| crystal | symmetry | case | method | remark | result |
|---|---|---|---|---|---|
| rhombohedral AuCoS2 | R-3m | (10-10) facet, 4.8 Å film | HSE06 | doubtful | calculated band gap 0.00 eV |
| VAu3 | I4/mmm | neutral Au-on-V antisite, 32-atom cell, Au-rich | r2SCAN | - | formation energy 0.04 eV |
| GdNiO3 | Pnma | (100) surface, 5.5 Å film | PBEsol | - | mean distance to the nearest neighbour 1.916 Å; distance between the film's outermost nuclei 4.587 Å; shortest distance between two atoms 1.814 Å |
| monoclinic Al8CoTi3 | P2/m | neutral missing aluminum atom (site 4 of 5), 24-atom cell | HSE06 | - | density of states within about 0.4 eV of the Fermi level 0.411 states/eV per atom |
| In5GaSb6 | C2 | (100) surface, 13.7 Å film | HISS+SOC | - | electron affinity 3.86 eV |
| hexagonal CdEuPb | P63mc | - | PBEsol | - | magnetic moment 2.34 μB/atom |
| monoclinic Ga2N7Sc5 | C2/m | neutral missing gallium atom, 42-atom cell, from the pure elements | LDA | doubtful: it includes the strain energy of another functional's geometry | formation energy 4.98 eV |
| tetragonal BCCuY | P4/nmm | cobalt substituting for copper, 1 in 8 | optB88-vdW | doubtful: it includes the strain energy of another functional's geometry | substitution energy -0.45 eV |